DFT results

When a sheet of Cu2ZrS3 (P2_1/m, No. 11) (3-layer stack) is calculated with HSE06+D3, the mean distance to the closest neighbouring atom is 2.337 Å, the distance between the outermost atomic planes is 14.74 Å and the mean interlayer spacing ⟨d⟩ is 5.826 Å.